Computed values

r²SCAN predicts that HfWRuC in P-6m2, No. 187 has a lattice constant a of 3.055 Å and a lattice constant c of 13.65 Å. r²SCAN predicts that Ag<sub>Ru</sub> in HfRuCo<sub>2</sub>B in P2/m, No. 10 (1 in 6) has a lattice constant a of 3.872 Å, a lattice constant b of 3.873 Å, a lattice constant c of 4.082 Å, a mean distance from the doped site to its 2 nearest neighbours of 2.071 Å and a change in volume per atom of 0.775 %. r²SCAN predicts that K2NbSnO6 in Fm-3m has a lattice constant a of 8.083 Å. r²SCAN predicts that Sr3Al2P4 in C2/c has a lattice constant a of 13.20 Å, a lattice constant b of 10.18 Å, a lattice constant c of 6.681 Å and a β of the conventional cell of 91.21 °. HSE06 predicts that FeAsTe in P21/c has a lattice constant a of 6.150 Å, a lattice constant b of 6.105 Å, a lattice constant c of 6.175 Å, a density of 8.136 g/cm³, a mean distance to the nearest neighbour of 2.391 Å and a β of the conventional cell of 114.5 °. Experimentally, FeAsTe (P21/c) has a density of 7.98 g/cm³ (arsenopyrite type, 298 K, X-ray density). r²SCAN gives Pd3S in Cmcm a lattice constant a of 7.360 Å, a lattice constant b of 5.351 Å and a lattice constant c of 6.410 Å. r²SCAN gives cubic perovskite PbGeO<sub>3</sub> a lattice constant a of 3.845 Å, a density of 9.578 g/cm³, a mean distance to the nearest neighbour of 2.082 Å and a mean distance from Ge to its 6 nearest neighbours of 1.922 Å. Experiment gives PbGeO3 (phase not stated) a density of 6.54 g/cm³ (single crystal). r²SCAN gives Cr<sub>V</sub> in Mg<sub>3</sub>VO<sub>4</sub> in Pm-3m, No. 221 (1 in 4) a lattice constant a of 4.238 Å, a mean distance from the doped site to its 6 nearest neighbours of 2.127 Å and a change in volume per atom of 0.422 %.